First-principles data

formula, symmetry, case, method, result
La3PdAl3Si2, P31m, "neutral Si-on-Al antisite, 27-atom cell", OFR2, density of states within about 0.4 eV of the Fermi level 0.447 states/eV per atom
SnGe14C, P3m1, "neutral germanium vacancy (V_Ge) (site 11 of 14), supercell of 48 atoms", r2SCAN+SOC, density of states within about 0.4 eV of the Fermi level 0.160 states/eV per atom
Ca2Au3Zn6, P31m, "neutral gold vacancy (V_Au), supercell of 33 atoms", r2SCAN+SOC, density of states within about 0.4 eV of the Fermi level 0.403 states/eV per atom
ScTiNi, P-62m, "substitutional vanadium on the titanium site, 1 out of 9", PBEsol, density of states within about 0.4 eV of the Fermi level 0.961 states/eV per atom; spin polarisation near the Fermi level 0.68 %; net spin moment of the cell 0.602 μB; largest spin moment on one atom 0.427 μB
ZrWGe, Pnma, -, LDA, density of states within about 0.4 eV of the Fermi level 0.427 states/eV per atom
Ti2V2C3N, R-3m, "substitutional tin on the vanadium site (Sn_V), 1 out of 8", HSE06, density of states within about 0.4 eV of the Fermi level 0.309 states/eV per atom
MgPt5Ga, P4/mmm, -, HISS, density of states within about 0.4 eV of the Fermi level 0.526 states/eV per atom
CaScPt2Ga2, P-3m1, -, HISS, density of states within about 0.4 eV of the Fermi level 0.432 states/eV per atom